Calculated properties

compound & space group & theory & result \\
\hline
Ag2MnSiS4 & I-42m & r2SCAN shifted to the HSE06 gap & n$_o$(589 nm) 2.49; c-axis refractive index at 589 nm 2.55 \\
hexagonal thallium scandium telluride TlScTe$_2$ & #194 & r2SCAN+rVV10 shifted to the HSE06 gap & n$_o$(589 nm) 4.22; c-axis refractive index at 589 nm 3.86 \\
monoclinic thallium titanium oxide Tl$_2$Ti$_4$O$_9$ & #12 & r2SCAN shifted to the HSE06 gap & RI at 589 nm (along b) 2.28; refractive index at 589 nm for light polarized at 35° to a 2.32; principal index of refraction at λ = 589 nm with vibration direction 18° from c 2.39 \\
tetragonal rubidium indium sulfide RbInS$_2$ & #140 & r2SCAN+rVV10 shifted to the HSE06 gap & n$_o$(589 nm) 2.18; c-axis refractive index at 589 nm 2.38 \\
monoclinic calcium vanadium molybdenum oxide CaVMoO$_6$ & #9 & r2SCAN+U shifted to the HSE06 gap & principal index of refraction at λ = 589 nm with vibration direction 9° from c 2.04; RI at 589 nm (almost normal to the bc plane) 2.35; RI at 589 nm (along b) 2.39 \\
trigonal strontium calcium chloride SrCa$_2$Cl$_6$ & #162 & r2SCAN+rVV10 shifted to the HSE06 gap & n$_o$(589 nm) 1.68; c-axis refractive index at 589 nm 1.66 \\
orthorhombic potassium lithium gallium antimonide K$_2$LiGaSb$_2$ & #72 & r2SCAN+rVV10 shifted to the HSE06 gap & refractive index for 589 nm light polarised parallel to the a-axis 3.55; RI at 589 nm (along b) 3.20; c-axis refractive index at 589 nm 3.92 \\
orthorhombic sodium iron trifluoride & #63 & r2SCAN+U shifted to the HSE06 gap & refractive index for 589 nm light polarised parallel to the a-axis 1.50; RI at 589 nm (along b) 1.49; c-axis refractive index at 589 nm 1.49 \\